Computed values

At the SevenNet-0+D3(BJ) (machine-learned potential) level, Al₆InSb₇ (R3) shows an E_f of -0.09 eV per atom.
According to r2SCAN, Pt₅Se₆Te₄ (P3̄m1) (remark: doubtful: it includes the strain energy of another functional's geometry) has an E_f of -0.40 eV per atom.
According to vdW-DF2, Ni₃Au₂CoSi₆ (P4mm) has an E_f of 0.13 eV per atom.
At the r2SCAN level, Ir8Li3CuGe4 (I4/mmm) shows an E_f of -0.19 eV per atom.
At the LDA level, a sheet of Pb2SSe shows an E_f of -0.41 eV per atom.
At the PBEsol level, Mn2IrRu2PtAl2 (P-4m2) shows an E_f of -0.48 eV per atom.
According to SCAN, NaAl2TaO6 (R-3) (remark: doubtful: it includes the strain energy of another functional's geometry) has an E_f of -3.00 eV per atom.
According to PBEsol+D3(BJ), ZnMgS₂ (P3m1) has an E_f of -1.17 eV per atom.
According to BLYP, AlPd₆Hf (Amm2) (remark: doubtful: it includes the strain energy of another functional's geometry) has an E_f of -0.69 eV per atom.
At the HSE06 level, GaNb (Pnma) shows an E_f of -0.42 eV per atom.
At the rev-vdW-DF2 level, TiMo₃Te₈ (C2/m) shows an E_f of -0.30 eV per atom.
At the MACE-MPA-0 (machine-learned potential) level, Mo₄TaNb₃ (P4/mmm) shows an E_f of -0.14 eV per atom.
According to rev-vdW-DF2, PSF₃ (Pmn2₁) has an E_f of -1.94 eV per atom.
At the HSE06 level, normal spinel SnMg₂O₄ (remark: doubtful: it includes the strain energy of another functional's geometry) shows an E_f of -2.35 eV per atom.
At the PET-OMat-S (machine-learned potential) level, In2B2N3As (Imm2) shows an E_f of 0.15 eV per atom.
According to PBEsol, PtCo₅MoTa (C2) has an E_f of -0.24 eV per atom.
According to SevenNet-0 (machine-learned potential), MnBeTe₂ (I4̄2d) has an E_f of -0.24 eV per atom.
According to PBEsol, In₂SiO (I4̄2d) has an E_f of -0.39 eV per atom.
According to r2SCAN, Co₃Ti (R3̄m) (remark: doubtful) has an E_f of -0.17 eV per atom.
According to r2SCAN, NbLaBa₂O₆ (C2/m) (remark: doubtful: it includes the strain energy of another functional's geometry) has an E_f of -3.28 eV per atom.
At the LAK level, HfTiC (P4/nmm) (remark: doubtful: it includes the strain energy of another functional's geometry) shows an E_f of -0.28 eV per atom.
At the AM05 level, GaFe₃Mg₂ (R3̄m) (remark: doubtful: it includes the strain energy of another functional's geometry) shows an E_f of 0.00 eV per atom.
According to r2SCAN, CsGeS₃ (P1̄) has an E_f of -0.80 eV per atom.
According to PBEsol, TiMnCo4Sn2 (P4/nmm) has an E_f of -0.26 eV per atom.
According to PBEsol, Mg₂PbSe₂Te (P3m1) has an E_f of -0.87 eV per atom.
According to r2SCAN+D3(BJ), V2Pt3S5Se5 (P3m1) has an E_f of -0.63 eV per atom.
According to LDA, Sn₂ZnCa₄ (R3̄m) has an E_f of -0.60 eV per atom.
According to SevenNet-0 (machine-learned potential), åkermanite (MgCa₂Si₂O₇) has an E_f of -3.01 eV per atom. When it is measured, the formation enthalpy is -3877.2 kJ/mol (akermanite, 298 K).
According to r2SCAN, Cr₄GdC₄ (I4/m) (remark: doubtful) has an E_f of -0.17 eV per atom.
According to r2SCAN+rVV10, Mo₂W₂SeTe₇ (P3m1) (remark: doubtful: it includes the strain energy of another functional's geometry) has an E_f of -0.23 eV per atom.
According to r2SCAN+rVV10, Ge2AlTaO6 (R-3) has an E_f of -2.41 eV per atom.
At the LDA level, C₁₀H₈As₃O₆V (C2) (remark: doubtful: it includes the strain energy of another functional's geometry) shows an E_f of -0.24 eV per atom.